First-principles data

- Cl3H4KMnO2 (P-1): EV93 maximum local spin moment 4.508 Bohr magnetons
- CaCrH6Na (F-43m): rVV10+SOC maximum local spin moment 2.742 Bohr magnetons, maximum absolute m_orb over all atomic sites 0.013 Bohr magnetons
- Pt2PuSi2 (Cmme), Sb substituting for Si (Sb_Si) (4-fold site), 1 in 12: LDA (remark: not the ground state; doubtful: the result may have an error that comes from the set-up or the analysis) maximum local spin moment 4.923 Bohr magnetons
- (11-20) Co4FeNi surface (P3m1), 7.4 Å film: HSE06 (remark: doubtful: the run may have ended in a false, metastable or unconverged electronic or spin state) maximum local spin moment 3.343 Bohr magnetons
- CrNaSe2 (P-3m1): r2SCAN maximum local spin moment 3.082 Bohr magnetons [measured: CrNaSe2 (R-3m): ordered moment = 2.36 μB (for Cr, powder neutron diffraction)]
- CdMg2Te4Zn (I-42m), Sb substituting for Cd (Sb_Cd), 1 in 4: B3PW91 maximum local spin moment 0.430 Bohr magnetons
- VNbO4 (C2/m): HISS maximum local spin moment 1.631 Bohr magnetons
- Ti2VSe6 (C2/m): HSE03 maximum local spin moment 1.665 Bohr magnetons
- (001) alpha-O4TeV surface (P21/c), 12.1 Å film: PBEsol maximum local spin moment 0.855 Bohr magnetons
- Ca3CoRhO6 (R-3c): r2SCAN maximum local spin moment 2.864 Bohr magnetons [measured: ordered moment = 3.7 μB (for Co, along c, ordered trigonal prismatic Co site, neutron diffraction)]
- Li3CeSb2 (P-3m1), (10-10) surface, 7.9 Å film: PBEsol maximum local spin moment 0.855 Bohr magnetons
- (001) Cd2CuO8P2 surface (P-1), 19.5 Å film: LDA maximum local spin moment 0.588 Bohr magnetons
- Cs2GeI4 (I4/mmm), neutral I on the Ge site (I_Ge), 35-atom cell: PBEsol maximum local spin moment 0.372 Bohr magnetons
- NpI3 (P63/m): PBEsol (remark: not the ground state) maximum local spin moment 3.868 Bohr magnetons
- (010) Fe2GeO5 surface (Cmcm), 9.8 Å film: HSE12s maximum local spin moment 4.186 Bohr magnetons
- AgFeAsO4 (I-4): r2SCAN maximum local spin moment 3.510 Bohr magnetons
- cesium nickel bromide (CsNiBr3) (P63/mmc), (11-20) slab, 14.8 Å film: optPBE-vdW maximum local spin moment 1.379 Bohr magnetons
- Cl6ReTl2 (Fm-3m): HSE06 (remark: not the ground state) maximum local spin moment 2.100 Bohr magnetons
- VS2N3Br2 (P-1), neutral Br vacancy (1-fold site), 32-atom cell: r2SCAN+D3(BJ) (remark: doubtful) maximum local spin moment 0.894 Bohr magnetons
- (100) AsCrTe surface (Pca21), 12.6 Å film: HSE12 maximum local spin moment 3.365 Bohr magnetons
- PSbSnSr2 (P-1), Cd substituting for Sb (Cd_Sb), 1 in 6: TM (remark: doubtful: the result may have an error that comes from the set-up or the analysis) maximum local spin moment 0.065 Bohr magnetons
- (100) Co3Mn4Ni surface (I4/mmm), 10.0 Å film: HSE12 maximum local spin moment 4.027 Bohr magnetons
- (10-10) F6NiPd surface (R-3), 4.3 Å film: PBEsol maximum local spin moment 1.891 Bohr magnetons
- (110) fergusonite gadolinium tantalate surface (C2/c), 9.6 Å film: PBEsol maximum local spin moment 6.871 Bohr magnetons